## RuZrSrO6 [P-31c, #163]
DFT (r2SCAN) results
Zr 4d electron count per atom (filled states): 1.7
barycentre of the filled part of the Zr 4d band referenced to the Fermi energy: -3.64 eV
Ru 4d electron count per atom (filled states): 5.4
barycentre of the filled part of the Ru 4d band referenced to the Fermi energy: -4.90 eV
O 2p electron count per atom (filled states): 4.9
barycentre of the filled part of the O 2p band referenced to the Fermi energy: -2.73 eV

## K2GeI2Cl2 [I4/mmm, #139]
r²SCAN+rVV10 results
distance to the convex hull: 29 meV/atom
cohesive energy (E_coh): 3.04 eV atom⁻¹
theoretical density: 3.36 g/cm^3
formation energy with SOC: -1.402 eV atom⁻¹

## Ti6CSb [R-3, #148]
DFT (r2SCAN) results
compression modulus: 133 GPa

## TiGdSbO6 [P312, #149]
r²SCAN shifted to the HSE06 gap results
n(E ⊥ c) at 589 nm: 2.09
c-axis refractive index at 589 nm: 2.00

## Pt3Bi4 [C2/m]
r²SCAN+rVV10 results
L*: 85
a* coordinate in CIELAB color space: 0.00
yellowness (b*): 6
colour coordinate C* (CIELAB): 6

## BaAl(BO3)F2 [P-62c]
DFT (r2SCAN) results
Vzz at the Ba nucleus: -2.54 ×10²¹ V/m²
quadrupole asymmetry parameter for barium: 0.00
modulus of the barium nuclear quadrupole coupling e²Qq/h: 14.5 MHz
highest nuclear quadrupole resonance frequency of barium: 7.25 MHz
Vzz at the Al nucleus: 1.55 ×10²¹ V/m²
quadrupole asymmetry parameter for aluminum: 0.00

## Al6GaHf [Cmmm, #65]
DFT (r2SCAN) results
nearest-neighbour Al–Al distance: 2.60 Å
Ga–Al nearest-neighbor distance: 2.75 Å
Hf–Al nearest-neighbor distance: 2.78 Å

## Y2Te5O13 [P-1]
hybrid DFT (HSE06) results
theoretical electronic band gap: 4.21 eV

## AuCaSrN [Cmcm, #63]
hybrid DFT (HSE06) results
theoretical electronic band gap: 0.00 eV

## C10H10Br2O6 [Cc, #9]
hybrid DFT (HSE06) results
theoretical smallest direct gap: 3.71 eV
theoretical band gap with SOC: 3.71 eV

## Sn2AgCuBa [I-4m2, #119]
DFT (r2SCAN) results
Ag–Sn nearest-neighbor distance: 2.73 Å
Cu–Sn nearest-neighbor distance: 2.73 Å
Ba–Sn nearest-neighbor distance: 3.68 Å

## PdCrO2 [R-3m]
r²SCAN+U results
d ln μ/d ln V of the magnetic moment μ: 0.28
bulk modulus under hydrostatic loading: 177 GPa

## Y5GeTe4 [I4/m, #87]
r²SCAN+rVV10 results
formation enthalpy: -1.54 eV atom⁻¹

## AgEuFr2F6 [Fm-3m, #225]
hybrid DFT (HSE06) results
theoretical electronic band gap: 2.84 eV

## MgTaF6 [C2/m]
DFT (r2SCAN) results
formation enthalpy: -3.48 eV atom⁻¹

## BiAlCdTe [R3m, #160]
r²SCAN+rVV10 results
pressure derivative of the band gap: 121 meV/GPa
theoretical volumetric deformation potential of the energy gap: -5.35 eV
theoretical V(∂Eg^dir/∂V): -5.35 eV
bulk modulus under hydrostatic loading: 44.3 GPa

## CaIrPtGa2 [P4/nmm]
DFT (r2SCAN) results
energy width ΔE of the hyperbolic window: 0.00 eV
avg. Im ε_inter for λ from 800 to 2500 nm: 50

## BaK4H6 [Cmcm, #63]
DFT (r2SCAN) results
distance to the convex hull: 40 meV/atom
cohesive energy (E_coh): 2.11 eV atom⁻¹
theoretical density: 2.05 g/cm^3

## NiFe2Ti3 [P4/mmm, #123]
DFT (r2SCAN) results
magnetic moment: 0.16 Bohr magnetons per atom

## VNi2Pd [I4/mmm]
DFT (r2SCAN) results
real part of the relative permittivity at 633 nm: -0.64
absorptive part ε2 of the complex permittivity for 633 nm light: 54

## Ni4La2Si3P [P4mm, #99]
DFT (r2SCAN) results
La 5d projected DOS at the Fermi level (states/eV per La atom): 0.60
La 4f projected DOS at the Fermi level (states/eV per La atom): 0.072
Ni 3d projected DOS at the Fermi level (states/eV per Ni atom): 0.68
Si 3p projected DOS at the Fermi level (states/eV per Si atom): 0.37
P 3p projected DOS at the Fermi level (states/eV per P atom): 0.18

## Ga2Ni2Y3 [Pbcm, #57]
DFT (r2SCAN) results
Vzz at the Ni nucleus: 6.10 ×10²¹ V/m²
quadrupole asymmetry parameter for nickel: 0.07
modulus of the nickel nuclear quadrupole coupling e²Qq/h: 23.9 MHz
highest nuclear quadrupole resonance frequency of nickel: 11.9 MHz

## Cu2AlBr6 [C2/m]
r²SCAN+U+rVV10 results
Cu–Br nearest-neighbor distance: 2.31 Å
Al–Br nearest-neighbor distance: 2.32 Å

## Ce3K3GeS8 [R-3m, #166]
r²SCAN+rVV10 results
volume magnetization μ0M: 0.028 T
spin polarization at the Fermi level: 100 %